PET-OMat-S (machine-learned potential) gives V2NiRh (space group Cmcm) a VRh–VNi mixing energy (Cmmm endmembers as reference) of -5.390 meV/atom.

PBEsol+DMFT gives TaCo2Te3 (space group P2_1/m) a largest lasting magnetic moment of any d shell in the paramagnetic regime of 0.988 μ_B, a maximum instantaneous local moment of a d shell of 1.625 μ_B and a quasiparticle mass enhancement of 2.071.

HSE06 hybrid DFT gives a Se-on-S substitution (Se_S) in silver thioarsenate (space group I-42m) (1 in every 32 substituted) a calculated largest spacing between adjacent energy levels near the Fermi level of 1.555 eV and a calculated energy gap between occupied and unoccupied states of 1.555 eV.

HSE06 hybrid DFT predicts that Au substituting for Si in Co2HfSi2 (space group I4/mmm) (1 in 10) (remark: doubtful: it includes the strain energy of another functional's geometry) has an energy of substitution of 3.1 eV.